Calculated properties

Q: What does HSE06 ΔSCF on r²SCAN+rVV10 geometries give for a Nb atom (bonded to 5 F) of gaseous niobium pentafluoride (NbF5) (molecule in isolation) (remark: its lab check passed, but lacked some of these elements; less sure for a transition metal in a compound)?
A: The XPS chemical shift of Nb 3d5/2 vs. Nb bonded to 5 Cl in NbCl5(g) is 2.65 eV.

Task: estimate the r²SCAN ΔSCF on r²SCAN+rVV10 geometries result for a Nb atom (bonded to 5 F, and to O of the surface) of intact adsorbed NbF5 on hydroxylated α-cristobalite SiO2(101) (single silanols, 4.9 OH/nm²) (surface coverage 0.61 nm⁻²) (remark: not checked against measurements; less sure, as electrons probably drifted into a level that the hole pulls down; less sure for a transition metal in a compound).
Answer: XPS chemical shift of Nb 3d5/2 vs. Nb bonded to 5 F in NbF5(g) -1.22 eV and Nb 3d5/2 core-level shift minus its initial-state part, relative to Nb bonded to 5 F in gas-phase NbF5 -0.95 eV